DFT results

| formula | space group | system | method | remark | result |
|---|---|---|---|---|---|
| tetragonal Ba2Sr8Mg | P4/mmm | neutral vacant Ba site (Va_Ba), 33 atoms per supercell | GGA-PBEsol | - | average DOS within approximately ±0.4 eV of the Fermi level 1.506 states/eV per atom |
| cubic NaCrF6 | Fm-3m | - | HSE06 | - | total magnetic moment per atom 0.12 μB per atom |
| cubic MnFeSi2 | Fm-3m | Ni dopant on a Mn site (Ni_Mn), substitution level 1/8 | r²SCAN | - | energy of substitution -0.88 eV |
| rhombohedral BaMgS2O8 | R-3 | - | GGA-PBEsol | - | arithmetic mean of the Voigt and Reuss shear moduli 34.93 GPa; Young's modulus E in the Hill approximation 86.55 GPa; elastic stiffness constant C11 117.3 GPa; elastic stiffness constant C12 30.86 GPa |
| rhombohedral Sc4RhInGa2 (11-20) surface | R-3m | film thickness 7.1 Å | HSE06 | doubtful: it includes the strain energy of another functional's geometry | E_surf 1.15 J/m² |
| orthorhombic AgCuF3 (100) surface | Pnma | film thickness 8.3 Å | GGA-PBEsol | - | largest local spin magnetic moment μ_spin 0.674 Bohr magnetons |
| hexagonal Li2ZnSi (0001) surface | P6_3/mmc | film thickness 12.2 Å | HSE06 | - | average DOS within approximately ±0.2 eV of the Fermi level 0.066 states/eV per atom |
| monoclinic Fe3CoP4 | Pm | neutral vacant P site (Va_P) (site 3 of 4), 32 atoms per supercell | GGA-PBEsol | - | average DOS within approximately ±0.4 eV of the Fermi level 0.667 states/eV per atom; spin polarisation of the electronic states near the Fermi level -27.38 %; total spin moment m_s of the cell 5.503 Bohr magnetons; largest local spin magnetic moment μ_spin 1.465 Bohr magnetons |
| Ga4Se3Te3 | Cm | neutral Se-on-Te antisite (site 2 of 3), 30-atom cell, from the pure elements | r²SCAN | - | formation enthalpy -0.46 eV |
| rhombohedral magnesium carbodiimide | R-3m | Se dopant on a Mg site (Se_Mg), Se doping level: 25% | r²SCAN | - | calculated largest eigenvalue gap in the neighborhood of the Fermi level 1.309 eV; calculated E_gap (HOMO-LUMO) 1.309 eV |
| Ti5Ru4Zn | P4/mmm | - | r²SCAN | - | ΔE_f -0.72 eV atom⁻¹ |
| CoPtCu4 | P-3m1 | (10-10) surface, 4.5 Å film | r²SCAN | - | average DOS within approximately ±0.2 eV of the Fermi level 0.510 states/eV per atom; spin polarisation of the electronic states near the Fermi level -26.73 %; largest local spin magnetic moment μ_spin 2.012 Bohr magnetons |